DFT results

Task: estimate the r²SCAN+rVV10 result for triclinic BiMoO<sub>5</sub>Sm (P-1) (remark: 4f moments left out).
Answer: maximum local magnetic moment 0.10 μ_B, magnetization 0.01 T, magnitude of the spin polarization at the Fermi level 47 % and magnetic energy difference ΔE = E<sub>other</sub> − E<sub>FM</sub> (lowest-energy other order) 10 meV per magnetic atom

Task: estimate the PET-MAD, harmonic, on a structure that the potential relaxed and DFT didn't result for orthorhombic Ba<sub>2</sub>Ir<sub>2</sub>S<sub>5</sub> (Pca2<sub>1</sub>).
Answer: minimum optical mode frequency at Γ from a machine-learning force field (MLFF, imaginary modes negative) 13 cm-1, highest Γ-point phonon frequency without LO-TO splitting (machine-learning potential) 451 cm-1, minimum phonon frequency over cell-doubling q-points with a machine-learned interatomic potential (negative values denote imaginary frequencies) 6 cm-1, most negative phonon frequency (MLIP, 0 if no imaginary modes) 0 cm-1, maximum phonon frequency (machine-learning potential) 451 cm-1 and first moment of the normalised phonon DOS from a machine-learned potential 210 cm-1

Q: What does DFT (r2SCAN) give for monoclinic BLa<sub>7</sub> (C2/m)?
A: The formation energy per atom is -0.08 eV per atom.

Task: estimate the DFT (r2SCAN) result for monoclinic CuNi<sub>2</sub>Si<sub>2</sub> (C2/m).
Answer: computed bandgap energy 0.00 eV

Task: estimate the r²SCAN+rVV10 result for tetragonal Bi<sub>4</sub>GeHg<sub>2</sub> (P-42m).
Answer: computed bandgap energy 0.00 eV

Q: What does r²SCAN+rVV10 give for triclinic CCl<sub>6</sub>Ho (P-1) (remark: 4f moments left out)?
A: The net spin moment is 0.00 μ_B/atom.

Task: estimate the DFT (r2SCAN) result for monoclinic O<sub>2</sub>Ti (C2/c).
Answer: formation energy per atom -3.20 eV per atom
As measured, O2Ti (phase not stated) has a formation enthalpy of -944.7 kJ/mol (298 K).

Task: estimate the r²SCAN+U result for MgNiFeRuO6 (R3).
Answer: mean atomic volume 10.2 Å³/atom